First-principles data

Q: What does DFT (LDA) give for ScYRb2S4 in P2/m?
A: The average volume per atom is 24 Å3/atom.

Task: estimate the DFT-r2SCAN result for Ca6S5Se in C2/m.
Answer: average volume per atom 24 Å3/atom

Task: estimate the r2SCAN+rVV10 result for Ir7Fe in Fm-3m (remark: not the ground state).
Answer: average volume per atom 14 Å3/atom

Q: What does r2SCAN+D3(BJ) give for ZrSe2 (zirconium diselenide) in R-3m (at 3 GPa)?
A: The average volume per atom is 24 Å3/atom.

Q: What does DFT-r2SCAN give for GaZnAsS in R3m?
A: The average volume per atom is 21 Å3/atom.

Task: estimate the rVV10 result for SnHf2Se6 in R-3.
Answer: average volume per atom 26 Å3/atom

Task: estimate the PET-OMat-S (machine-learned potential) result for Cd2Pb4S3Se3 in C2/m (uniaxial strain ε = +2.25% along [010]).
Answer: average volume per atom 27 Å3/atom

Task: estimate the DFT-r2SCAN result for ZnLiSBr in P3m1.
Answer: average volume per atom 22 Å3/atom

Task: estimate the HSE06+D3 result for Rh2Cl2I3Br in P1.
Answer: average volume per atom 29 Å3/atom

Task: estimate the rev-vdW-DF2 result for SnInMn2 in P4/mmm (remark: not the ground state).
Answer: average volume per atom 17 Å3/atom

Task: estimate the DFT-PBEsol result for Hf2FeZn3 in R-3m.
Answer: average volume per atom 15 Å3/atom

Task: estimate the DFT-r2SCAN result for MgHf5 in P4/mmm.
Answer: average volume per atom 22 Å3/atom